Calculated properties

r2SCAN+D3(BJ) run on monoclinic Sb6S4Te5 in C2/m finished: formation energy = -0.17 eV per atom
DFT (LDA) run on cubic Sr2RuH6 in Fm-3m finished: formation energy = -0.85 eV per atom
SevenNet-0 (machine-learned potential) run on tetragonal Y2IrIn in P4/mmm (remark: doubtful: it relaxed to a cell whose proportions differ from the given one's by over 8%) finished: formation energy = -0.74 eV per atom
optPBE-vdW run on rhombohedral HfSn2S3Se3 in R3 (remark: doubtful: it includes the strain energy of another functional's geometry) finished: formation energy = -0.72 eV per atom